Formula  Symmetry  System  Theory  Remark  Result
β-Ga2O3  C2/m  Fe on Ga's site next to Ge on Ga's site, charge +1, spin 5/2, on the Ga site with 4 O at a mean 1.84 Å and the Ga site with 6 O at a mean 2.00 Å, about C1 symmetry, nucleus: Ge with 4 O at 1.75 to 1.77 Å, part of the defect, 3.51 Å from the atom with the most spin  PBEsol on HSE06 geometries  -  net spin on the atom (in its Voronoi cell) 0.004 electrons
the reaction Ti(CH3)CpCl2* → TiCpCl2* + CH3* on Al-terminated Al3Ti(110)  -  -  harmonic transition-state theory on RPBE//rev-vdW-DF2  -  log10 of the forward rate constant in s⁻¹ (300 °C) 9.5; log10 of the forward rate constant in s⁻¹ (400 °C) 10.3; log10 of the backward rate constant in s⁻¹ (300 °C, per site at unit coverages) -0.5
(0001) surface of AlN with three fluorine atoms for every four outermost aluminum atoms  -  surface Al atom (bonded to 3 N, and to O of the adsorbate; 1.8 Å below the adsorbate-free surface's top heavy atom; Al-N 1.86 to 1.88 Å, Al-adsorbate O 1.93 Å) beside intact adsorbed acetylacetone (enol), adsorbed at a surface density of 1.00 × 10¹⁴ per cm²  PBEsol ΔSCF on r2SCAN+rVV10 geometries  its lab check passed, but had no case like this; the slab has an unscreened polarization field; the slab's own field lowers the top's lines by roughly 0.55 eV against the substrate's; its calibration, in a metal, may not carry over; a bond of the surface opens  core-level Al 2p3/2 binding energy (from the vacuum level of the adsorbate-free surface, calibrated to one measured line) 80.31 eV
non-crystalline silicon oxycarbide containing 9 atom % C but no H (simulation cell Si42C10O64)  -  reaction Si-C + HBr → Si-Br + H-C of one molecule with one Si-C bond, lowest among the bonds of this kind examined  r2SCAN on r2SCAN+rVV10 geometries  barely checked against measurements; the glass is a bond-switching model; probably about 0.2 eV too low, to judge by coupled cluster on molecules; the molecule may have easier ways to react  transition-state energy (relative to the free gas and the empty glass) 1.43 eV
α-cristobalite SiO2(101) surface with 4.9 single silanol groups per nm²  -  band of the O-H stretch of weakly hydrogen-bonded OH bonded to Ru and Si (one mode per cell) at the reacting site after the step Ru(chd)(CO)3 → Ru(chd)(CO)2* + CO (chd = 1,3-cyclohexadiene), 1.6 nm² per periodic cell  r2SCAN+rVV10  such values missed their lab check in r2SCAN+rVV10; the product may have lower forms; rough for a hydrogen-bonded group  anharmonic wavenumber (Morse estimate) 3477 cm-1
ordered PbZr0.5Ti0.5O3  R3m  vanadium incorporated on the Pb sublattice, substitutional site 3a, coordination number 9 with O ligands, mean bond length at the site 2.77 Å  r2SCAN with HSE06 band edges  less sure for a partly filled d or f shell; the host's gap is unsure; this method missed its lab check  transition level above valence band (+3/+1) 1.98 eV; transition level below conduction band (+3/+1) 1.90 eV; transition level above valence band (+1/0) 2.48 eV; transition level below conduction band (+1/0) 1.40 eV
gaseous Hf(iPr)(NMe2)3⁺  -  doublet, cation of: tris(dimethylamido)(isopropyl)hafnium  ωB97X-D3(BJ)  -  zero-point energy 9.216 eV
YCoGe2  Cmcm  (101) top surface, current in that plane and perpendicular to [10-1], single crystal with fully diffuse surfaces  r2SCAN + a Boltzmann size-effect model  not checked against measurements; its bulk resistivity comes from a calculation that missed its lab check  square-wire resistivity at 295 K (5 nm wide) 166 μΩ cm; square-wire resistivity at 295 K (10 nm wide) 109 μΩ cm; square-wire resistivity at 295 K (20 nm wide) 81.5 μΩ cm
LaF3(0001)  -  ligand transfer F* + SiF2Cl2 → Cl* + SiF3Cl, which hands Cl to a top La atom (originally bonded to 9 F), 1.33 nm² slab cell  r2SCAN+rVV10  not checked against measurements  adsorption energy before reaction (negative if bound) -0.90 eV
ordered Ga0.75Al0.25P  P-43m  Hf incorporated on the Al sublattice, alloy with an ordered atomic arrangement  DFT-r2SCAN  the spin is unsure  unpaired electrons (charge +1) 0.0; unpaired electrons (charge 0) 1; unpaired electrons (charge -1) 2; local moment on the Hf atom (charge 0, in its PAW sphere) 0.39 μB; local moment on the Hf atom (charge -1, in its PAW sphere) 0.63 μB
2H-tungsten disulphide  -  interstitial Cr  DFT-HSE06  a lower state may be missing; less sure for a partly filled d or f shell; a charge may not be stable; this method missed its lab check  transition level above valence band (+2/+1) 0.10 eV
TiN(111), with a full layer of NH in the places of the next N  -  reaction N-H* + AlMe3 → N-AlMe2* + CH4 (first ligand exchange), 0.93 nm² cell  transition-state theory on r2SCAN+rVV10  this method missed its lab check on barriers  log10 of the rate constant of crossing the barrier in s⁻¹ (from the adsorbed state, 300 °C) 7.3; log10 of the rate constant of crossing the barrier in s⁻¹ (from the adsorbed state, 400 °C) 8.0
amorphous multicomponent oxide with In, Ga and Zn cations in a mole ratio of 5:1:6  -  In atom (neighbours O at 2.17, 2.18, 2.19, 2.21 and 2.31 Å; nearest metal Ga at 2.91 Å; 2.02 Å from the defect) at an O vacancy holding one H (charge 0; as H on metal; the missing O was bonded to 1 In, 1 Ga and 2 Zn; nearest metals Ga at 1.6 Å, In at 2.0 Å, Zn at 2.6 Å, Zn at 2.7 Å and Zn at 2.7 Å)  DFT-r2SCAN  not checked against measurements; a learned potential made the glass; it may ionize in a larger cell; this method's Ga and In couplings were 30 to 70% too small in two measured radicals; the isotropic part lacks core polarization; this form is never the stable one in HSE06  isotropic ¹¹⁵In hyperfine coupling 1652 MHz; principal ¹¹⁵In hyperfine value (smallest in size) 1600 MHz; principal ¹¹⁵In hyperfine value (middle in size) 1601 MHz; principal ¹¹⁵In hyperfine value (largest in size) 1754 MHz
a-GaZnO (Ga:Zn = 1:1)  -  Ga atom (neighbours O at 1.79, 1.85, 1.86 and 1.94 Å; nearest metal Zn at 3.01 Å), no defects, quench #6  DFT-r2SCAN  not checked against measurements; a learned potential made the glass  initial-state Ga 1s binding-energy shift (relative to its element's mean in the defect-free film) -0.05 eV
reaction Ti(N(CH3)2)3(Cp)* → Ti(N(CH3)2)2(Cp)* + N(CH3)2* on Si-terminated C54-TiSi2(111) precovered with 7.7 CH3 per nm²  -  slab cell with a surface area of 1.82 nm²  optB88-vdW//rev-vdW-DF2  the same calculation in rev-vdW-DF2 missed its lab check on clean surfaces' barriers; the surface itself rearranges; an adsorbed state may be short-lived; the barrier may be too high, as the path starts above the reactants' lowest state; the layer rearranges into a higher form than its reference, and a lower one may exist  activation barrier from the adsorbed reactant 2.23 eV
Ti diffusion along the Σ5 twist grain boundary on the (001) plane of fcc Rh  -  -  DFT-PBEsol  the same calculation in r2SCAN missed its lab check  energy of the substitutional Ti above the most stable state of Ti there 0.00 eV; energy of the pair of substitutional Ti and a vacancy on Rh sites above the most stable state of Ti there 1.32 eV
single Mg atom adsorbed at an A-type, square-microfaceted step of Ti(0001)  -  -  transition-state theory on RPBE with PBEsol's prefactor  the same calculation in r2SCAN+rVV10 missed its lab check on barriers; the prefactor is assumed, and may be tenfold off  rate per path of descending the step by exchange (25 °C) 0.0045 s⁻¹; rate per path of descending the step by exchange (100 °C) 4.4 s⁻¹; rate per path of descending the step by exchange (250 °C) 11000 s⁻¹; rate per path of descending the step by exchange (400 °C) 860000 s⁻¹
normal Si–O bond near the interface of SiO2 on Si0.75Ge0.25(001) with its lattice strained to that of Si  -  0.8 Å into the amorphous SiO2 from interface 1, total charge 0, reaction: Si-O + NH3 → Si-NH2 + H-O  HISS  one path at one site in one model; the bonds that change differ from those named; may include a change elsewhere in the stack; not checked against measurements  energy of the initial state relative to the neutral site alone and NH3 in the gas 0.36 eV; energy of the transition state relative to the neutral site alone and NH3 in the gas 2.96 eV; energy of the final state relative to the neutral site alone and NH3 in the gas 2.50 eV
loss of one H atom from adsorbed HCHO to the Mo(110) surface, leaving HCO* and H*, at a chlorine precoverage of 8.9 atoms per nm²  -  slab cell with a surface area of 1.12 nm²  harmonic transition-state theory on optB88-vdW//rev-vdW-DF2  the same calculation in rev-vdW-DF2 missed its lab check on clean surfaces' barriers; the layer rearranges into a higher form than its reference, and a lower one may exist; any barrier to entering the layer is left out  log10 of the reaction probability per collision from the gas (300 °C, if the layer doesn't block it) -4.9
atomic Al adsorbed on Al/Rh-terminated RhAl(110) precovered with 5.9 Cl per nm²  -  slab cell with a surface area of 1.01 nm²  optB88-vdW//rev-vdW-DF2  the same calculation in rev-vdW-DF2 missed its lab check on clean surfaces; an adsorbed state may be short-lived  formation energy (against Al(s)) -0.18 eV; change in adsorption energy from the clean surface (positive if weaker) 0.46 eV
hydroxyl-covered monoclinic ZrO2(-111) with a bridging OH density of 4.5 × 10¹⁴ cm⁻²  -  surface O atom (bonded to 3 Zr, and to Hf of the adsorbate; 0.8 Å below the adsorbate-free surface's top heavy atom) beside intact adsorbed Hf(NEtMe)4, adsorbed at a surface density of 0.75 × 10¹⁴ per cm²  r2SCAN ΔSCF on r2SCAN+rVV10 geometries  its lab check passed, but had no case like this; at best metastable, as a reacted form is lower; a bond of the surface opens  core-level O 1s binding energy (from the vacuum level of the adsorbate-free surface, calibrated to one measured line) 534.35 eV; core-level O 1s binding-energy shift (relative to the substrate's own line) -0.31 eV; initial-state part of the O 1s shift (relative to the substrate's own line) -0.17 eV; final-state (screening) part of the O 1s shift (relative to the substrate's own line) -0.14 eV
amorphous In-Ga oxide (In:Ga = 1:5)  -  Ga atom (bonded to 4 O; to 5 O without the defect; 3.81 Å from the defect) at an O vacancy (charge +2; the missing O was bonded to 4 Ga; nearest metals Ga at 2.2 Å, Ga at 2.3 Å, Ga at 3.1 Å, Ga at 3.1 Å and Ga at 3.1 Å)  HSE06 on r2SCAN geometries  such values missed their lab check; a learned potential made the glass; includes a lasting rearrangement of the glass  quadrupole coupling C_Q of ⁷¹Ga -22.4 MHz
amorphous Si2N2O with 1.7 NH2, 3.4 OH and 3.4 NH per nm²  -  etch step (*N)(*O)2SiF + HF(g) → (*O)2SiF2 + *NH (HF breaking the Si-N back bond), at the Si that starts bonded to F at 1.59, O at 1.62, O at 1.62 and N at 1.70 Å, whose 1.70 Å bond breaks, 1.18 nm² cell  r2SCAN+rVV10  this method missed its lab check on barriers; its edge-sharing tetrahedra may be unusually reactive; one patch of a glass that a learned potential made; one site of one small amorphous model; the surface is metastable, as it has a lower form  activation barrier (from the adsorbed state) 1.47 eV; transition-state energy (relative to the separated reactants) 0.64 eV; reverse barrier (from an intermediate) 1.49 eV
atom of nitrogen adsorbed on the GaAs(110) slab with a single OH bound to each uppermost Ga and a single H bound to each uppermost As  -  adsorbate surface density 0.74 × 10¹⁸ m⁻²  rev-vdW-DF2//r2SCAN+rVV10  not checked against measurements; the surface is metastable, as it has a lower form; at best metastable, as a reacted form is lower in r2SCAN+rVV10; a bond of the surface opens  adsorption energy (negative if bound) -3.57 eV; adsorption energy (against half a free N2 molecule) 1.59 eV
gaseous BrF4  -  name: bromine tetrafluoride  binary-encounter-Bethe (BEB) theory on G0W0 levels//ωB97X-D3(BJ)  this method missed its lab check  peak total electron-impact ionization cross section 8.32 Å²
gaseous CH2NH2  -  name: aminomethyl radical  binary-encounter-Bethe (BEB) theory on G0W0 levels//ωB97X-D3(BJ)  not checked against measurements  electron energy at the peak of the ionization cross section 74 eV
otherwise clean InN(11-20) surface  -  reaction NH3(g) + H* → NH2* + H2(g) (exchange with a surface group; the molecule's H atom bonds to the surface group's H atom, and the rest of the molecule stays on the surface) at a surface In atom, in-plane supercell area 1.40 nm²  r2SCAN+rVV10  not checked against measurements; a higher saddle may lie on the way; a lower path may exist; the barrier may be largely the molecule's release from another site; the saddle covers only a later part of the step  activation barrier (from the adsorbed state) 1.70 eV; transition-state energy (relative to the separated reactants) 0.03 eV; overall barrier (largest rise from any state to a later one, desorption included) 1.79 eV
polar orthorhombic Hf0.5Zr0.5O2 (space group 29) with a cation-site Ce fraction of 12.5%  -  on a (001) polar-phase template at -2% epitaxial strain, in its own energetically favored orientation, one Hf14Zr14Ce4O64 quasirandom configuration  DFT (LDA)  not checked against measurements  shortest edge of the pseudocubic cell 4.949 Å; middle edge of the pseudocubic cell 5.125 Å; longest edge of the pseudocubic cell 5.258 Å
excess Zn atom in non-crystalline Ru80P20  -  atom relaxed after insertion at the largest voids, unweighted mean over sites  RPBE on r2SCAN geometries  the same calculation in r2SCAN missed its lab check; a learned potential made the glass; some hops end in hardly any well; single hops understate the barrier to diffusion  barrier of the easiest single hop 1.17 eV
bare (001)-oriented monoclinic WO3 surface  -  ordered monolayer of the carboxylic acid C7H5F9O2 (R-COOH → RCOO* + H*, R = 1H,1H,2H,2H-perfluorohexyl, H* on a surface anion), Γ = 3.69 molecules nm⁻², 2/cell  rev-vdW-DF2  this kind of calculation missed its lab check; protons moved, so the layer isn't quite the equation's product  monolayer thickness (from the uncoated surface's top atom to the molecules', not counting H) 8.2 Å
single Co adatom on the Ru_0.75Ag_0.25 top layer of Ru(0001)  -  -  RPBE  not checked against measurements; the added element's arrangement is assumed  hopping diffusion barrier in the easiest direction 1.020 eV
gas-phase oxidative-addition TS for RhH(CO)3 + CH3OH → RhH2(CH3O)(CO)3  -  along the singlet reaction coordinate  ωB97X-D3(BJ)  -  O-H distance (breaking bond) 1.48 Å; O-H Mayer bond order (breaking bond) 0.27; Rh-O distance (forming bond) 2.10 Å; Rh-O Mayer bond order (forming bond) 0.52; Rh-H distance (forming bond) 1.59 Å; Rh-H Mayer bond order (forming bond) 0.63